First-principles data

crystal	symmetry	method	lowest optical phonon at the zone centre (negative if imaginary) [cm⁻¹]
CdHgZnS3	Imm2, No. 44	Stillinger-Weber (force field)	66.51